Simulation summary

[LAK on r2SCAN geometries] amorphous InGaO_x (In/Ga = 1/2), O atom (bonded to 3 Ga at 1.87 to 1.90 Å), quenched, defect-free, sample ID 6 (remark: such values missed their lab check; a learned potential made the glass): nuclear quadrupole coupling constant C_Q of ¹⁷O = 6.52 MHz
[DFT-r2SCAN] amorphous In-Ga-Zn oxide (In:Ga:Zn = 5:1:6), O atom (bonded to 2 In and 2 Zn; 3.45 Å from the defect) at interstitial H (charge +1; as a hydroxyl; nearest metals Zn at 2.4 Å, Zn at 2.4 Å, In at 2.6 Å, Ga at 2.7 Å and In at 2.9 Å) (remark: such values missed their lab check; a learned potential made the glass): nuclear quadrupole coupling constant C_Q of ¹⁷O = 2.90 MHz, EFG asymmetry parameter η = 0.49
[r2SCAN with semicore states] amorphous oxide with a metal composition of In:Ga:Zn = 2:3:1, O atom (bonded to 1 In and 2 Ga at 1.88 to 2.15 Å), quenched, defect-free, sample ID 3 (remark: such values missed their lab check; a learned potential made the glass): nuclear quadrupole coupling constant C_Q of ¹⁷O = 5.74 MHz
[r2SCAN with semicore states] amorphous InGaO_x (In/Ga = 2/1), O atom (bonded to 4 In at 2.07 to 2.44 Å), quenched, defect-free, sample ID 8 (remark: such values missed their lab check; a learned potential made the glass): nuclear quadrupole coupling constant C_Q of ¹⁷O = -0.81 MHz
[HSE06 on r2SCAN geometries] amorphous InZnO_x (In/Zn = 1/3), O atom (bonded to 4 Zn; 3.74 Å from the defect) at an O vacancy holding one H (charge +1; as H on metal; the missing O was bonded to 1 In and 3 Zn; nearest metals In at 1.8 Å, Zn at 2.1 Å, Zn at 2.2 Å, Zn at 2.2 Å and In at 3.3 Å) (remark: such values missed their lab check; a learned potential made the glass; the sign means little, as η is near 1): nuclear quadrupole coupling constant C_Q of ¹⁷O = 1.18 MHz
[DFT-r2SCAN] amorphous GaZnO_x (Ga/Zn = 1/1), O atom (bonded to 4 Zn; 3.14 Å from the defect) at an O vacancy (charge 0; the missing O was bonded to 2 Ga and 2 Zn; nearest metals Ga at 1.2 Å, Ga at 1.6 Å, Zn at 2.4 Å, Zn at 2.4 Å and Zn at 3.4 Å) (remark: such values missed their lab check; a learned potential made the glass): nuclear quadrupole coupling constant C_Q of ¹⁷O = -1.52 MHz, EFG asymmetry parameter η = 0.13
[r2SCAN with semicore states] amorphous In-Ga-Zn oxide (In:Ga:Zn = 3:2:1), O atom (bonded to 1 In, 2 Ga and 1 Zn at 1.89 to 2.13 Å), defect-free, quenched sample 8 (remark: such values missed their lab check; a learned potential made the glass): nuclear quadrupole coupling constant C_Q of ¹⁷O = -2.73 MHz
[DFT-r2SCAN] amorphous GaZnO_x (Ga/Zn = 2/1), O atom (bonded to 2 Ga and 1 Zn; 3.42 Å from the defect) at interstitial H (charge +1; as a hydroxyl; nearest metals Ga at 2.4 Å, Zn at 2.5 Å, Zn at 2.6 Å, Ga at 2.7 Å and Ga at 3.0 Å) (remark: such values missed their lab check; a learned potential made the glass; includes a lasting rearrangement of the glass): nuclear quadrupole coupling constant C_Q of ¹⁷O = 6.01 MHz, EFG asymmetry parameter η = 0.43
[r2SCAN with semicore states] amorphous Ga-Zn oxide (Ga:Zn = 1:2), O atom (bonded to 1 Ga and 3 Zn at 1.86 to 2.12 Å), defect-free, quenched sample 3 (remark: such values missed their lab check; a learned potential made the glass): nuclear quadrupole coupling constant C_Q of ¹⁷O = 2.95 MHz
[LAK on r2SCAN geometries] amorphous oxide with a metal composition of In:Ga:Zn = 2:1:2, O atom (bonded to 1 In, 1 Ga and 1 Zn at 1.83 to 2.11 Å), quenched, defect-free, sample ID 6 (remark: such values missed their lab check; a learned potential made the glass): nuclear quadrupole coupling constant C_Q of ¹⁷O = 4.11 MHz
[LAK on r2SCAN geometries] amorphous GaZnO_x (Ga/Zn = 5/1), O atom (bonded to 3 Ga at 1.85 to 2.02 Å), quenched, defect-free, sample ID 8 (remark: such values missed their lab check; a learned potential made the glass): nuclear quadrupole coupling constant C_Q of ¹⁷O = 4.33 MHz
[LAK on r2SCAN geometries] low-density non-crystalline InGaZnO₄ (mass density 5.24 g/cm³), O atom (bonded to 2 In and 1 Zn; 3.68 Å from the defect) at an O vacancy with one H 2.1 Å away (charge -1; as H on metal; the missing O was bonded to 2 Ga and 1 Zn; the metals nearest to the vacant site are Ga at 1.4 Å, Ga at 1.4 Å, Zn at 1.9 Å, Ga at 3.8 Å and In at 3.8 Å) (remark: such values missed their lab check; a learned potential made the glass; metals trap two of the electrons, and in HSE06 such forms are almost never as stable as charge +1): nuclear quadrupole coupling constant C_Q of ¹⁷O = 4.25 MHz
[HSE06 on r2SCAN geometries] amorphous Ga₂O₃, O atom (bonded to 3 Ga; 3.60 Å from the defect) at an O vacancy (charge +2; the missing O was bonded to 3 Ga; nearest metals Ga at 2.1 Å, Ga at 2.1 Å, Ga at 2.2 Å, Ga at 3.1 Å and Ga at 3.1 Å) (remark: such values missed their lab check; a learned potential made the glass): nuclear quadrupole coupling constant C_Q of ¹⁷O = 4.04 MHz
[r2SCAN with semicore states] amorphous oxide with a metal composition of In:Ga:Zn = 2:1:3, O atom (bonded to 1 In, 1 Ga and 1 Zn at 1.83 to 2.17 Å), quenched, defect-free, sample ID 7 (remark: such values missed their lab check; a learned potential made the glass): nuclear quadrupole coupling constant C_Q of ¹⁷O = 3.34 MHz
[r2SCAN with semicore states] amorphous InGaO_x (In/Ga = 1/1), O atom (bonded to 3 In and 1 Ga at 1.87 to 2.35 Å), quenched, defect-free, sample ID 5 (remark: such values missed their lab check; a learned potential made the glass): nuclear quadrupole coupling constant C_Q of ¹⁷O = -2.03 MHz
[DFT-r2SCAN] amorphous In-Zn oxide (In:Zn = 1:2), O atom (neighbours In at 2.05 Å (which has 4 O), In at 2.20 Å (6 O), In at 2.45 Å (6 O), In at 2.49 Å (6 O); 2.19 Å from the defect) at an O vacancy (charge +2; the missing O was bonded to 2 In and 2 Zn; nearest metals In at 2.2 Å, Zn at 2.2 Å, In at 2.3 Å, Zn at 2.8 Å and Zn at 3.4 Å) (remark: such values missed their lab check; a learned potential made the glass): nuclear quadrupole coupling constant C_Q of ¹⁷O = 4.74 MHz, EFG asymmetry parameter η = 0.46